{"formula": "CdHgZnSe₃ (112̄0) surface", "sg": "P3m1, no. 156", "case": "film thickness 4.3 Å", "xc": "PBE", "ionization energy [eV]": 5.67}
{"formula": "HfNi₂Sb (101̄0) surface", "sg": "P6₃/mmc, no. 194", "case": "film thickness 7.3 Å", "xc": "RPBE", "workfunction [eV]": 3.33}
{"formula": "Al₃B₅N₈", "sg": "Cm, no. 8", "case": "neutral B-site vacancy (site 4 of 5), 32 atoms/cell", "xc": "PBE", "remark": "doubtful: the moment doesn't fit the electron count, so bands are partly filled on this k-mesh", "calculated maximum bandgap in the neighbourhood of the Fermi energy [eV]": 1.905, "calculated energy gap between occupied and unoccupied states [eV]": 0.000}
{"formula": "bcc tantalum (111) surface", "case": "film thickness 12.5 Å", "xc": "PBE", "γ_surf [J/m^2]": 2.73, "lab value": "Ta (bcc, Im-3m): mean surface energy = 2.8 J/m²"}
{"formula": "Ag₂CuSn", "sg": "Pmm2, no. 25", "case": "Au-on-Ag substitution (site 1 of 3), with 12.5% gold", "xc": "PBE", "DOS within ~0.4 eV of E_F [states/eV per atom]": 0.266}
{"formula": "SnSSe", "case": "neutral S antisite on the Sn site (next to 2 S and 4 Se) in a sheet, 36 atoms/cell", "xc": "PBE", "ionization energy [eV]": 6.24}
{"formula": "Sn2GeC", "sg": "P-4m2", "xc": "PET-OMAD-S (machine-learned potential)", "highest zone-center phonon frequency of the computed cell [cm-1]": 488.2, "alloy formation enthalpy from the F4̄3m parent compounds SnGe and SnC [meV atom⁻¹]": 192.3}
{"formula": "C14 TaCo₂ (101̄0) surface", "case": "film thickness 12.4 Å", "xc": "r²SCAN+rVV10", "remark": "doubtful", "workfunction [eV]": 4.43}
{"formula": "rhombohedral bismuth selenide", "sg": "R3̄m, no. 166", "case": "sheet, 2L", "xc": "rSCAN", "CBM depth below vacuum [eV]": 5.09}
{"formula": "W₄BO (100) surface", "sg": "I4̄m2, no. 119", "case": "film thickness 6.5 Å", "xc": "PBE", "DOS within ~0.2 eV of E_F [states/eV per atom]": 0.452}
{"formula": "L10 NiZn (110) surface", "sg": "P4/mmm, no. 123", "case": "film thickness 11.5 Å", "xc": "PBE", "DOS within ~0.2 eV of E_F [states/eV per atom]": 0.411}
{"formula": "Li₉PN₂", "sg": "R3̄m, no. 166", "xc": "PET-OMAD-S+D3(BJ) (machine-learned potential)", "remark": "doubtful: the cell and its end members may not have kept one structure", "alloy formation enthalpy from the P6/mmm parent compounds Li₃N and Li₃P [meV atom⁻¹]": 62.36}
{"formula": "SnTiSe4", "case": "sheet", "xc": "PBEsol", "lattice constant a [angstrom]": 3.578, "b lattice parameter [angstrom]": 6.523, "vertical height h between the lowest and highest atoms [angstrom]": 3.149}
{"formula": "HfZrTiN3", "sg": "P3m1", "case": "Sc substituting for Zr, 25% Sc", "xc": "r²SCAN", "lattice constant a [angstrom]": 3.157, "unit-cell edge length c [angstrom]": 7.661, "mean distance between the dopant and its 6 nearest neighbours [angstrom]": 2.252, "relative change in mean atomic volume [%]": -0.598}
{"formula": "RhPt (110) surface", "sg": "P4/mmm, no. 123", "case": "film thickness 9.6 Å", "xc": "PBE", "DOS within ~0.2 eV of E_F [states/eV per atom]": 1.858}
{"formula": "Ag₃In₂BiO₆ (010) surface", "sg": "C2/m, no. 12", "case": "film thickness 5.1 Å", "xc": "PBEsol0", "CBM depth below vacuum [eV]": 2.94}
{"formula": "CoNi (001) surface", "sg": "Fd3̄m, no. 227", "case": "film thickness 3.5 Å", "xc": "PBEsol", "magnetization M [Bohr magnetons per atom]": 1.29}
{"formula": "PtNiSi2", "sg": "Pmn21", "case": "(100) surface, 3.5 Å film", "xc": "RPBE", "workfunction [eV]": 4.48}
{"formula": "Pb₃ZrSn₂O₉", "sg": "Amm2, no. 38", "xc": "LDA", "CBM effective mass [m_e]": 0.47}
{"formula": "zinc-blende AlP", "sg": "F-43m", "xc": "PBEsol", "incompressibility [GPa]": 87, "lab value": "bulk modulus = 95 GPa"}
{"formula": "rutile tungsten dioxide (100) surface", "case": "film thickness 12.4 Å", "xc": "BLYP", "DOS within ~0.2 eV of E_F [states/eV per atom]": 0.337}
{"formula": "ordered MgI₁.₂₅Br₀.₇₅", "case": "sheet", "xc": "PBEsol", "CBM depth below vacuum [eV]": 2.70}
{"formula": "dibarium nitride (112̄0) surface", "sg": "R3̄m, no. 166", "case": "film thickness 7.9 Å", "xc": "LDA", "γ_surf [J/m^2]": 0.57}
{"formula": "PdNiSi₂ (010) surface", "sg": "Pmn2₁, no. 31", "case": "film thickness 16.0 Å", "xc": "LDA", "average nearest-neighbor distance [angstrom]": 2.312, "vertical distance between the film's topmost and bottommost nuclei [angstrom]": 14.81, "shortest interatomic distance [angstrom]": 2.234}